{"formula": "Ru2Al3", "sg": "I4/mmm", "case": "Os2Al3-type structure, in tension along [110], other stresses relaxed", "xc": "r2SCAN meta-GGA", "remark": "past the first instability in r2SCAN", "transverse strain (perpendicular to the load and to [001], at 25% tensile strain) [%]": -3.4, "transverse strain (perpendicular to the load and to [001], at 27.5% tensile strain) [%]": -3.6, "transverse strain (perpendicular to the load and to [001], at 30% tensile strain) [%]": -3.8}
{"formula": "CaO", "sg": "Fm-3m", "case": "under [111] uniaxial tensile stress", "xc": "r2SCAN meta-GGA", "remark": "past the first instability in r2SCAN", "transverse strain (perpendicular to the load and to [1-10], at 35% tensile strain) [%]": 0.1, "transverse strain (perpendicular to the load and to [1-10], at 37.5% tensile strain) [%]": 0.6, "transverse strain (perpendicular to the load and to [1-10], at 40% tensile strain) [%]": 1.1, "transverse strain (perpendicular to the load and to [1-10], at 42.5% tensile strain) [%]": 1.7, "transverse strain (perpendicular to the load and to [1-10], at 45% tensile strain) [%]": 2.3, "transverse strain (perpendicular to the load and to [1-10], at 47.5% tensile strain) [%]": 2.9}
{"formula": "RuSi", "sg": "Pm-3m", "case": "under a constant hydrostatic pressure of 8 GPa, in tension along [111], other stresses relaxed, stress and strain counted from the hydrostatic state", "xc": "r2SCAN meta-GGA", "remark": "past the first instability in r2SCAN", "transverse strain (along [1-10], at 25% tensile strain) [%]": -6.3, "transverse strain (along [1-10], at 27.5% tensile strain) [%]": -6.9, "transverse strain (along [1-10], at 30% tensile strain) [%]": -7.4, "transverse strain (along [1-10], at 32.5% tensile strain) [%]": -7.9}
{"formula": "InP", "sg": "F-43m", "case": "ordered alloy with S on 1 of 8 P sites, neutral In8P7S cell of symmetry F-43m, in tension along [111], other stresses relaxed", "xc": "r2SCAN meta-GGA", "transverse strain (along [1-10], at 13.8% tensile strain) [%]": -2.7, "transverse strain (along [1-10], at 14.4% tensile strain) [%]": -2.7, "transverse strain (along [1-10], at 14.7% tensile strain) [%]": -2.7, "transverse strain (along [1-10], at 15% tensile strain) [%]": -2.7}
{"formula": "CdTe", "sg": "F-43m", "case": "compressive loading in the [100] direction, uniaxial stress state", "xc": "r2SCAN meta-GGA", "transverse strain (perpendicular to the load and to [010], at 12% compressive strain) [%]": 5.1, "transverse strain (perpendicular to the load and to [010], at 14% compressive strain) [%]": 6.0, "transverse strain (perpendicular to the load and to [010], at 16% compressive strain) [%]": 6.9, "transverse strain (perpendicular to the load and to [010], at 18% compressive strain) [%]": 7.8, "transverse strain (perpendicular to the load and to [010], at 20% compressive strain) [%]": 8.6, "transverse strain (perpendicular to the load and to [010], at 22% compressive strain) [%]": 9.5}
{"formula": "RhAl", "sg": "Pm-3m", "case": "in tension along [100], other stresses relaxed", "xc": "r2SCAN meta-GGA", "remark": "past the first instability in r2SCAN", "transverse strain (along [010], at 42.5% tensile strain) [%]": -9.8, "transverse strain (along [010], at 45% tensile strain) [%]": -10.1, "transverse strain (along [010], at 47.5% tensile strain) [%]": -10.3, "transverse strain (along [010], at 50% tensile strain) [%]": -10.6, "transverse strain (along [010], at 52.5% tensile strain) [%]": -10.8, "transverse strain (along [010], at 55% tensile strain) [%]": -11.0}
{"formula": "Mo", "sg": "Im-3m", "case": "ordered alloy with Be on 1 of 16 Mo sites, neutral Mo15Be cell of symmetry Pm-3m, in tension along [100], other stresses relaxed", "xc": "r2SCAN meta-GGA", "transverse strain (perpendicular to the load and to [010], at 1% tensile strain) [%]": -0.3, "transverse strain (perpendicular to the load and to [010], at 2.5% tensile strain) [%]": -0.7, "transverse strain (perpendicular to the load and to [010], at 5% tensile strain) [%]": -1.3, "transverse strain (perpendicular to the load and to [010], at 7.5% tensile strain) [%]": -2.0, "transverse strain (perpendicular to the load and to [010], at 10% tensile strain) [%]": -2.7, "transverse strain (perpendicular to the load and to [010], at 12.5% tensile strain) [%]": -3.5}
{"formula": "IrSi", "sg": "Pnma", "case": "MnP structure with b < a < c, under uniaxial tensile stress in the [001] direction", "xc": "r2SCAN meta-GGA", "transverse strain (perpendicular to the load and to [100], at 1% tensile strain) [%]": -0.9, "transverse strain (perpendicular to the load and to [100], at 2.5% tensile strain) [%]": -2.1, "transverse strain (perpendicular to the load and to [100], at 5% tensile strain) [%]": -4.0, "transverse strain (perpendicular to the load and to [100], at 7.5% tensile strain) [%]": -5.4, "transverse strain (perpendicular to the load and to [100], at 10% tensile strain) [%]": -6.8, "transverse strain (perpendicular to the load and to [100], at 12.5% tensile strain) [%]": -7.9}
{"formula": "GaN", "sg": "P63mc", "case": "ordered alloy with magnesium at a site fraction x = 1/8 on the gallium sublattice, wurtzite phase, neutral Ga7MgN8 cell with P3m1 symmetry, under uniaxial tensile stress in the [0001] direction", "xc": "r2SCAN meta-GGA", "remark": "run without spin, though a magnetic state lies lower at the highest stress", "transverse strain (along [2-1-10], at 1% tensile strain) [%]": -0.2, "transverse strain (along [2-1-10], at 2.5% tensile strain) [%]": -0.6, "transverse strain (along [2-1-10], at 5% tensile strain) [%]": -1.0, "transverse strain (along [2-1-10], at 7.5% tensile strain) [%]": -1.3, "transverse strain (along [2-1-10], at 10% tensile strain) [%]": -1.6, "transverse strain (along [2-1-10], at 12.5% tensile strain) [%]": -1.7}
{"formula": "BaTiO3", "sg": "P4mm", "case": "tetragonal perovskite phase, stretched along [111] under uniaxial stress", "xc": "r2SCAN meta-GGA", "remark": "in r2SCAN the structure is unstable, or nearly so, even before it's strained; the structure may change to another form before the highest stress", "transverse strain (along [1-10], at 8.4% tensile strain) [%]": 2.1, "transverse strain (along [1-10], at 8.8% tensile strain) [%]": 2.4, "transverse strain (along [1-10], at 10% tensile strain) [%]": 3.0, "transverse strain (along [1-10], at 11.2% tensile strain) [%]": 3.5, "transverse strain (along [1-10], at 11.9% tensile strain) [%]": 3.8, "transverse strain (along [1-10], at 12.5% tensile strain) [%]": 4.2}
{"formula": "PdSi", "sg": "Pnma", "case": "MnP structure with b < a < c, under uniaxial tensile stress in the [100] direction", "xc": "r2SCAN meta-GGA", "transverse strain (perpendicular to the load and to [010], at 1% tensile strain) [%]": 0.0, "transverse strain (perpendicular to the load and to [010], at 2.5% tensile strain) [%]": 0.0, "transverse strain (perpendicular to the load and to [010], at 5% tensile strain) [%]": 0.4, "transverse strain (perpendicular to the load and to [010], at 7.5% tensile strain) [%]": 0.4, "transverse strain (perpendicular to the load and to [010], at 10% tensile strain) [%]": 0.7, "transverse strain (perpendicular to the load and to [010], at 12.5% tensile strain) [%]": 0.6}
{"formula": "FeAl", "sg": "Pm-3m", "case": "under [110] uniaxial tensile stress", "xc": "r2SCAN meta-GGA", "remark": "a lower, probably false magnetic state was set aside; run without spin, though a magnetic state lies lower at the highest stress", "transverse strain (along [001], at 1% tensile strain) [%]": -0.5, "transverse strain (along [001], at 2.5% tensile strain) [%]": -1.2, "transverse strain (along [001], at 5% tensile strain) [%]": -2.2}
{"formula": "Ni3Al", "sg": "Pm-3m", "case": "L12-ordered, fully relaxed [111] tensile test", "xc": "DFT (PBEsol)", "remark": "past the first instability in PBEsol", "transverse strain (along [1-10], at 27.5% tensile strain) [%]": -2.9, "transverse strain (along [1-10], at 30% tensile strain) [%]": -3.0}
{"formula": "CuPd", "sg": "Pm-3m", "case": "under [100] uniaxial tensile stress", "xc": "r2SCAN meta-GGA", "remark": "past the first instability in r2SCAN", "transverse strain (perpendicular to the load and to [010], at 3.1% tensile strain) [%]": -1.4, "transverse strain (perpendicular to the load and to [010], at 3.8% tensile strain) [%]": -1.7, "transverse strain (perpendicular to the load and to [010], at 4.4% tensile strain) [%]": -1.9, "transverse strain (perpendicular to the load and to [010], at 5% tensile strain) [%]": -2.2, "transverse strain (perpendicular to the load and to [010], at 5.6% tensile strain) [%]": -2.5, "transverse strain (perpendicular to the load and to [010], at 6.2% tensile strain) [%]": -2.8}
{"formula": "W", "sg": "Im-3m", "case": "ordered alloy with niobium at a site fraction x = 1/16 on the tungsten sublattice, W15Nb cell in Pm-3m, no net charge, uniaxial-stress tension in [100], other stress components zero", "xc": "r2SCAN meta-GGA", "transverse strain (along [010], at 15% tensile strain) [%]": -4.3, "transverse strain (along [010], at 17.5% tensile strain) [%]": -5.1, "transverse strain (along [010], at 18.8% tensile strain) [%]": -5.6, "transverse strain (along [010], at 20% tensile strain) [%]": -6.0}
{"formula": "SiC", "sg": "P63mc", "case": "wurtzite structure, in tension along [10-10], other stresses relaxed", "xc": "r2SCAN meta-GGA", "transverse strain (along [-12-10], at 1% tensile strain) [%]": -0.2, "transverse strain (along [-12-10], at 2.5% tensile strain) [%]": -0.4, "transverse strain (along [-12-10], at 5% tensile strain) [%]": -0.7, "transverse strain (along [-12-10], at 7.5% tensile strain) [%]": -1.0, "transverse strain (along [-12-10], at 10% tensile strain) [%]": -1.1, "transverse strain (along [-12-10], at 12.5% tensile strain) [%]": -1.2}
{"formula": "AlN", "sg": "P63mc", "case": "ordered alloy with tellurium at a site fraction x = 1/8 on the nitrogen sublattice, wurtzite phase, neutral Al8N7Te cell with P3m1 symmetry, under uniaxial tensile stress in the [0001] direction", "xc": "r2SCAN meta-GGA", "remark": "the structure may change to another form before the highest stress", "transverse strain (along [2-1-10], at 9.4% tensile strain) [%]": -1.2, "transverse strain (along [2-1-10], at 10% tensile strain) [%]": -0.8, "transverse strain (along [2-1-10], at 12.5% tensile strain) [%]": -1.1, "transverse strain (along [2-1-10], at 15% tensile strain) [%]": -1.3, "transverse strain (along [2-1-10], at 17.5% tensile strain) [%]": -1.5, "transverse strain (along [2-1-10], at 19% tensile strain) [%]": -1.6}
{"formula": "VAl3", "sg": "I4/mmm", "case": "D022 structure, [001] tensile loading, all other stress components relaxed to zero", "xc": "r2SCAN meta-GGA", "remark": "run without spin, though a magnetic state lies lower at the highest stress; past the first instability in r2SCAN", "transverse strain (perpendicular to the load and to [100], at 17.5% tensile strain) [%]": -1.2, "transverse strain (perpendicular to the load and to [100], at 20% tensile strain) [%]": -1.3, "transverse strain (perpendicular to the load and to [100], at 22.5% tensile strain) [%]": -1.4, "transverse strain (perpendicular to the load and to [100], at 25% tensile strain) [%]": -1.5, "transverse strain (perpendicular to the load and to [100], at 27.5% tensile strain) [%]": -1.6, "transverse strain (perpendicular to the load and to [100], at 30% tensile strain) [%]": -1.7}
{"formula": "ZnTe", "sg": "F-43m", "case": "under [100] uniaxial tensile stress", "xc": "r2SCAN meta-GGA", "transverse strain (perpendicular to the load and to [010], at 1% tensile strain) [%]": -0.4, "transverse strain (perpendicular to the load and to [010], at 2.5% tensile strain) [%]": -0.9, "transverse strain (perpendicular to the load and to [010], at 5% tensile strain) [%]": -1.6, "transverse strain (perpendicular to the load and to [010], at 7.5% tensile strain) [%]": -2.4, "transverse strain (perpendicular to the load and to [010], at 10% tensile strain) [%]": -3.0, "transverse strain (perpendicular to the load and to [010], at 12.5% tensile strain) [%]": -3.6}
{"formula": "Ru", "sg": "P63/mmc", "case": "ordered alloy with nickel at a site fraction x = 1/16 on the ruthenium sublattice, neutral Ru15Ni supercell, space group P-6m2, uniaxial tension along [0001], all other stress components relaxed", "xc": "r2SCAN meta-GGA", "remark": "run without spin, though a magnetic state lies lower at the highest stress", "transverse strain (perpendicular to the load and to [2-1-10], at 10.8% tensile strain) [%]": -2.0, "transverse strain (perpendicular to the load and to [2-1-10], at 12.5% tensile strain) [%]": -2.4, "transverse strain (perpendicular to the load and to [2-1-10], at 15% tensile strain) [%]": -2.8}
{"formula": "IrAl3", "sg": "P63/mmc", "case": "Na3As structure, under uniaxial tensile stress along [0001]", "xc": "r2SCAN meta-GGA", "transverse strain (perpendicular to the load and to [2-1-10], at 15% tensile strain) [%]": -1.3, "transverse strain (perpendicular to the load and to [2-1-10], at 17.5% tensile strain) [%]": -1.4}
{"formula": "CoAl", "sg": "Pm-3m", "case": "in tension along [211], other stresses relaxed", "xc": "r2SCAN meta-GGA", "remark": "run without spin, though a magnetic state lies lower at the highest stress", "transverse strain (along [01-1], at 1% tensile strain) [%]": -0.3, "transverse strain (along [01-1], at 2.5% tensile strain) [%]": -0.7, "transverse strain (along [01-1], at 5% tensile strain) [%]": -1.5, "transverse strain (along [01-1], at 7.5% tensile strain) [%]": -2.3, "transverse strain (along [01-1], at 10% tensile strain) [%]": -3.2, "transverse strain (along [01-1], at 12.5% tensile strain) [%]": -4.1}
{"formula": "Al3Sc", "sg": "Pm-3m", "case": "L12 structure, tension along [111] at a constant negative pressure of −2 GPa, other stresses relaxed, stress and strain taken relative to the hydrostatic state", "xc": "r2SCAN meta-GGA", "transverse strain (perpendicular to the load and to [1-10], at 1% tensile strain) [%]": -0.1, "transverse strain (perpendicular to the load and to [1-10], at 2.5% tensile strain) [%]": -0.3, "transverse strain (perpendicular to the load and to [1-10], at 5% tensile strain) [%]": -0.6, "transverse strain (perpendicular to the load and to [1-10], at 7.5% tensile strain) [%]": -0.9, "transverse strain (perpendicular to the load and to [1-10], at 10% tensile strain) [%]": -1.1, "transverse strain (perpendicular to the load and to [1-10], at 12.5% tensile strain) [%]": -1.2}
{"formula": "MgAl2O4", "sg": "Fd-3m", "case": "spinel structure, in tension along [100], other stresses relaxed", "xc": "r2SCAN meta-GGA", "transverse strain (perpendicular to the load and to [010], at 15% tensile strain) [%]": -4.0}